DFT results

GGA-PBEsol run on HfTi₂Al₂, (100) thin film, about 7 Å thick (on the ordered crystal's own axes) finished: electronic density of states near the Fermi level (within about 0.2 eV) = 1.257 states/eV per atom
rVV10 run on AcFBrI (#160), nanosheet, 2 layers finished: average electron effective mass = 0.52 m_e
HSE12s run on Ti₅Ir₆Zn(0 0 1) slab (#71), 18.5 Å film finished: calculated energy gap = 0.0 eV
HSE06 run on Ru₃Ni₂Cu (#5) (remark: doubtful: it includes the strain energy of another functional's geometry) finished: heat of formation = 0.3 eV/atom
MACE-MPA-0 (machine-learned potential) run on V₃Cr₂W₃ (#69) finished: bulk elastic modulus = 292 GPa
HSE06 run on Ag₄Si (#114) finished: calculated energy gap = 0.0 eV
HSE06 run on BiGaO3 (Pmc21) finished: heat of formation = -1.5 eV/atom
PET-OMat-S (machine-learned potential) run on Ba₂TiNbO₆ (#225), Hᵢ×, 30-atom cell, from the pure elements finished: defect formation energy = 1.6 eV
LDA run on In3Cu2Co2Sb3 (P3m1) (remark: doubtful: it includes the strain energy of another functional's geometry) finished: heat of formation = 0.0 eV/atom
rVV10 run on TlCuS (#129), nanosheet, 2 layers finished: energy of cleavage = 0.5 J/m²
HSE06 run on ordered Ta₀.₅Nb₀.₅P(0 1 0) slab (#7), 14.1 Å film finished: calculated smallest direct gap = 0.265 eV
r²SCAN+SOC run on ZrTaC2 (P4/nmm), (100) surface, 9.6 Å film (remark: doubtful) finished: electronic density of states near the Fermi level (within about 0.2 eV) = 0.388 states/eV per atom
HSE06 run on InGa₅As₅Sb (#6), Cuᵢ×, 24-atom cell, from the pure elements (remark: doubtful: it includes the strain energy of another functional's geometry) finished: defect formation energy = 1.9 eV
r²SCAN+SOC run on CuAl₇ (#8), Ge_Al (next to 8 Al and 4 Cu), 1 in 42 (remark: doubtful: it includes the strain energy of another functional's geometry) finished: substitution energy = 0.6 eV
PET-OMat-S (machine-learned potential) run on MnRu2As (P4/mmm), neutral As vacancy, 32-atom cell, from the pure elements finished: defect formation energy = 1.4 eV
WC run on Sr₃As₂ (tristrontium diarsenide) (#164), (0001) face, 20.2 Å film (remark: doubtful: it includes the strain energy of another functional's geometry) finished: surface formation energy = 0.5 J/m²
r²SCAN run on Ca2TiRh4As3 (P-4m2) finished: electronic density of states near the Fermi level (within about 0.4 eV) = 0.570 states/eV per atom
SevenNet-0 (machine-learned potential) run on Ga2Al2SbP3 (Pm) finished: bulk elastic modulus = 72 GPa
GGA-PBEsol run on Zr3Mn3Ge2Si (P-62m), (10-10) surface, 22.7 Å film finished: net magnetization = 0.7 μB/atom
r²SCAN run on ScAlV2O8 (I-4m2) finished: orientationally averaged effective hole mass (harmonic average) = 2.377 m_e
MVS run on CoPtNi₃ (#160) finished: net magnetization = 0.9 μB/atom
optB88-vdW run on Y₅Ga₂Ge₂ (#8) (remark: doubtful: it includes the strain energy of another functional's geometry) finished: heat of formation = -0.7 eV/atom
HSE06 run on BeZn₄Se₃Te₂(1 0 0) slab (#44), 4.0 Å film finished: ⟨dNN⟩ = 2.373 Å, geometric slab thickness excluding atomic radii = 2.902 Å, shortest interatomic distance = 2.118 Å
r²SCAN+rVV10 run on TiMnSb(0 0 1) slab (#129), 12.1 Å film finished: electronic density of states near the Fermi level (within about 0.2 eV) = 0.448 states/eV per atom